According to LDA, Ti2Sr2As2OF2 (space group I4/mmm, tetragonal) (remark: doubtful: it includes the strain energy of another functional's geometry) has a formation energy of -2.58 eV/atom. At the PBEsol level, Al3Ru2La3 (space group C2/m, monoclinic) shows a K0 of 72 GPa. At the GAM level, MgCd4Zn3S8 (space group P3m1) (+0.8% uniaxial strain along [0001]) shows an average electron effective mass of 0.21 m_0. According to PET-OMat-S (machine-learned potential), ZnMn5 (space group Cmmm, orthorhombic) (in the unit cell of Mn5Al) has a VRH shear modulus G of 54.59 GPa, a VRH Young's modulus of 140.1 GPa, a Poisson's ratio from the Hill-averaged bulk and shear moduli of 0.284, an isotropic aggregate VP of 4.680 km/s, a transverse sound velocity vt of the polycrystalline aggregate of 2.572 km/s and a θD from elastic constants of 379.2 K.